Simulation summary

HSE06 on r2SCAN geometries predicts that a Ga atom (with a share of the trapped electrons; neighbours O at 1.93, 1.94, 2.07 and 2.31 Å; nearest metal Ga at 2.49 Å; 4.91 Å from the defect) at an O vacancy holding one H (charge -1; as H on metal; the missing O was bonded to 2 Ga and 1 Zn; nearest metals Ga at 1.9 Å, Zn at 2.1 Å, Ga at 2.7 Å, Ga at 3.1 Å and Zn at 3.4 Å) in amorphous InGaZnO4 (remark: such values missed their lab check; a learned potential made the glass; it may ionize in a larger cell; metals trap two of the electrons, and in HSE06 such forms are almost never as stable as charge +1; the sign means little, as η is near 1) has a quadrupole coupling C_Q of ⁷¹Ga of -18.4 MHz and a field-gradient asymmetry η of 0.95.

HSE06 on r2SCAN geometries predicts that a Ga atom (bonded to 5 O; 2.57 Å from the defect) at interstitial H (charge -1; as H on metal; nearest metals Zn at 1.9 Å, In at 1.9 Å, Ga at 2.6 Å, In at 2.8 Å and Zn at 2.8 Å) in amorphous In-Ga-Zn-O (In:Ga:Zn = 1:3:2) (remark: such values missed their lab check; a learned potential made the glass; usually not the lowest form at this charge; includes a lasting rearrangement of the glass) has a quadrupole coupling C_Q of ⁷¹Ga of -14.3 MHz.

LAK on r2SCAN geometries gives a Ga atom (bonded to 4 O at 1.83 to 1.89 Å) (the lower in coupling of 2 such) in Ga2O3 in the amorphous phase (quenched structure 3, no defects) (remark: such values missed their lab check; a learned potential made the glass) a quadrupole coupling C_Q of ⁷¹Ga of -15.2 MHz.